compound & case & theory & remark & result \\
\hline
O-site F in amorphous Ga-Zn mixed oxide ([Ga]:[Zn] = 1:1) & at an O site with original bond lengths of 1.83 and 1.88 Å (Ga–O) and 1.99 Å (Zn–O) & HSE06 (relaxed in HSE06) & a learned potential made the glass; not checked against measurements; one site in one model & Fermi level, counted upwards from the conduction band minimum, at which the ion takes two electrons and parts into a neutral O vacancy and a distant ion (charge +1) 0.19 eV \\
amorphous Ga-Zn mixed oxide with a molar Ga-to-Zn ratio of 1:5 & O atom (bonded to 1 Ga and 2 Zn; 2.98 Å from the defect) (the higher in shift of 2 such) at interstitial H (charge -1; as H on metal; nearest metals Zn at 1.7 Å, Zn at 1.8 Å, Zn at 2.8 Å, Zn at 3.3 Å and Zn at 3.4 Å) & r2SCAN & not checked against measurements; a learned potential made the glass; usually not the lowest form at this charge; without the cell's charged background, about 0.2 eV higher per unit of positive charge; with the core hole its sign may differ & ΔE$_B$(O 1s, initial state) with respect to the pristine-film O average -0.32 eV; initial-state ΔBE(O 1s) vs. the same atom without the defect -0.08 eV \\
gas-phase dissociative ionization e⁻ + Ge(OH)(iPr-amd) → Ge(OH) + iPr-amd⁺ (rearranged) + 2 e⁻ & iPr-amd: N,N'-diisopropylacetamidinato & B2GP-PLYP-D3(BJ)//ωB97X-D3(BJ) & not checked against measurements & 0 K thermochemical threshold energy 9.31 eV \\
anatase (TiO$_2$)_16 containing 1 substitutional C at Ti positions & stress-free, space group P1, the ideal anatase cell's axes a ≤ b, single domain at 0 K and fixed strain & LDA & the same calculation in r2SCAN+rVV10 missed its lab check; the cell is polar, so this may be a frozen ferroelectric's response & relative permittivity ε$_r$ in the b direction from the D–E chord between ±1 MV/cm 45.4; ΔP$_b$ at 1 MV/cm (stiffer polarity) 3.88 μC/cm2; charged energy density for a b-axis field of 1 MV/cm with the dielectrically stiffer polarity 1.93 J/cm³; field-induced polarization at 1 MV/cm along b in the softer sense 3.98 μC/cm2; dielectric energy density at 1 MV/cm applied in the more easily polarised sense of the b axis 1.99 J/cm³ \\
β-hydrogen elimination Ru(C2H5)Cp(CO)2* → Ru(C2H4)Cp(CO)2* + H* over Ru(10-15) precovered with 8.9 NH per nm² & slab cell with a surface area of 1.69 nm² & r2SCAN+rVV10//rev-vdW-DF2 & the same calculation in rev-vdW-DF2 missed its lab check on clean surfaces' barriers; it binds differently on the clean surface & transition-state energy relative to that on the clean surface, both referenced to the gas phase 1.54 eV \\
amorphous MgSiO3 & reaction Mg-O + NH3 → Mg-NH2 + H-O of one molecule with one Mg-O bond, at one 1.91 Å bond picked for a low transition state, with the attacked Mg bonded to 5 O, and the leaving O to 1 Si and 2 Mg at angles of 88° and 170° to the bond, with the molecule beside it, before it reacts & r2SCAN+rVV10 & a learned potential made the glass; other bonds change too & Mg···O separation of the attacked centre and the leaving atom 1.92 angstrom; distance from the molecule-derived N to the attacked Mg site 3.41 angstrom; distance between the N of the molecule and the transferred H 1.02 angstrom; O(leaving)–H(transferred) distance 2.16 angstrom \\
Co(0001) (clean surface) & surface Co atom (bonded to 9 Co, and to Ta of the adsorbate; 0.1 Å below the adsorbate-free surface's top heavy atom) beside intact adsorbed TaCl5, surface coverage 1.19 nm⁻² & PBEsol ΔSCF on r2SCAN+rVV10 geometries & its lab check passed, but had no case like this; its calibration, in a metal, may not carry over; about the mean of a spin-split line & Co 2p3/2 BE (vs. E$_F$, one-point calibration to experiment) 778.34 eV \\
monoclinic HfO$_2$ & defect pair of a Lu dopant on a Hf site and a Ti dopant on a Hf site (LuHf–TiHf), q = -1 & r2SCAN & - & atoms-in-molecules (AIM) charge of one oxygen atom 0.7 Å from the defect's center -1.21 e; atoms-in-molecules (AIM) charge of one oxygen atom 2.3 Å from the defect's center -1.26 e; atoms-in-molecules (AIM) charge of one oxygen atom 2.4 Å from the defect's center -1.25 e; atoms-in-molecules (AIM) charge of one oxygen atom 2.5 Å from the defect's center -1.37 e; atoms-in-molecules (AIM) charge of one oxygen atom 2.9 Å from the defect's center -1.31 e; O Bader charge averaged over 2 atoms located 3.0 Å from the center of the defect -1.33 e \\